BiGaFe3Cr3 [Pm], -3% [100] uniaxial strain
functional: PBEsol
remark: doubtful
total magnetic moment per atom: 0.7 μ_B/atom

SnZnS2 [P4mm]
functional: LDA
remark: doubtful
D(E) averaged from about 0.2 eV below to about 0.2 eV above E_F: 0.220 states/eV per atom

WTaGe2 [R-3m]
functional: r2SCAN
D(E) averaged from about 0.2 eV below to about 0.2 eV above E_F: 0.797 states/eV per atom
average electron speed at the Fermi level: 4.000 10⁵ m/s

double perovskite InAgCs2F6 [Fm-3m], +1.5% [001] uniaxial strain
functional: r2SCAN
remark: doubtful
direction-averaged hole mass m_h (harmonic mean): 2.114 m0

AlB2-type zirconium boride [P6/mmm]
functional: r2SCAN
remark: without LO-TO splitting
highest-frequency Γ mode without LO–TO splitting: 772 cm-1

Ti5ZrN6 [C2/m], +0.5% [100] uniaxial strain
functional: PBEsol
D(E) averaged from about 0.4 eV below to about 0.4 eV above E_F: 0.410 states/eV per atom
strain energy per atom: 0.303 meV/atom
uniaxial stress (tension positive): 2.112 GPa

Tl3As5O9 [P31m]
functional: PBE
ρ_calc: 4.961 g/cm3
mean NN distance: 1.923 angstrom
unit-cell parameter a: 8.680 angstrom
cell parameter along the c axis: 5.806 angstrom
average of the 7 shortest interatomic distances from the Tl site: 3.120 angstrom

chalcopyrite lithium selenoindate [I-42d]
functional: PBE0+D3(BJ)
theoretical band gap: 3.1 eV
experiment: LiInSe2 (orthorhombic, Pna21): band gap 2.86 eV (direct)